Simulation summary

Sr2Cu2O5 (Pbam) was studied in HSE06+SOC, where its effective mass of electrons equals 0.39 mₑ.
Within r2SCAN, AgPd₂ (No. 139) is found to have an average QTAIM charge of Pd of -0.06 e and an average QTAIM charge of Ag of 0.13 e.
Within r2SCAN shifted to the HSE06 gap, BaPtAs₂O₈ (No. 12) is found to have a refractive index at 589 nm in a direction 16° from the a axis of 1.94, an index of refraction for b-polarized light (589 nm) of 1.95 and a principal index of refraction at λ = 589 nm with vibration direction 11° from c of 2.01.
Within r2SCAN, Ti₄ZrSr₅O₁₅ (No. 123) is found to have a band gap pressure coefficient of 13.6 meV/GPa, a theoretical ∂E_g/∂(ln V) of -2.47 eV and a B of 182 GPa.